## InGaNAs (space group Pmm2)
DFT (PBE) results
calculated E_gap: 0.00 eV

## InTe, nanosheet, bilayer, 0° twist, Te at the hollow site
PBEsol+D3 results
remark: doubtful
ionization energy: 4.94 eV

## AlGaNP (space group Pm), (3,3) superlattice
DFT (PBE) results
N(E) within ~0.4 eV of EF: 0.072 states/eV per atom

## PtPdGe₂ (space group Pmc2₁)
DFT-LDA results
N(E) within ~0.4 eV of EF: 0.263 states/eV per atom

## MnFeCo₂Pt₂Ni₂ (space group P4/mmm), (2,2) superlattice
DFT (PBE) results
total magnetic moment per atom: 1.38 μB per atom

## TiN
DFT (PBEsol) results
N(E) within ~0.4 eV of EF: 0.399 states/eV per atom

## MnCoP4 (space group P2/m)
SevenNet-0 (machine-learned potential) results
atomic volume: 13.1 A^3/atom

## MnCdPI (space group P3m1)
r2SCAN+rVV10 results
calculated E_gap: 0.00 eV